Crystal & Case & Method & Remark & Adlayer thickness from the outermost atom of the uncoated surface to that of the adsorbates, disregarding hydrogen [angstrom] \\
\hline
(110) face of bare tantalum & ordered monolayer of the phosphonic acid C11H25O3P (R-PO(OH)2 → RPO3H* + ½ H2, R = undecyl), 1-molecule cell, 4.35 molecules/nm² & rev-vdW-DF2 & this kind of calculation missed its lab check & 14.8 \\
bare W(110) & ordered monolayer of the carboxylic acid C7H5F9O2 (R-COOH → RCOO* + ½ H2, R = 1H,1H,2H,2H-perfluorohexyl), 3.54 molecules per nm², 1 per cell & rev-vdW-DF2 & this kind of calculation missed its lab check; a carboxylate has bent over, and binds through its carbon too & 9.3 \\
Ge(111), with one H on each top Ge atom & ordered monolayer of the alkyne C12H5F17 (Ge-H* + R-C≡CH → Ge-CH=CHR*, R = 1H,1H,2H,2H-perfluorodecyl), 2.89 molecules per nm², 2 per cell & rev-vdW-DF2 & this kind of calculation missed its lab check & 13.2 \\
(111) face of bare iridium & ordered monolayer of the amine C8H19N (R-NH2 → RNH2*, R = octyl), 1-molecule cell, 5.24 molecules/nm² & rev-vdW-DF2 & this kind of calculation missed its lab check & 12.0 \\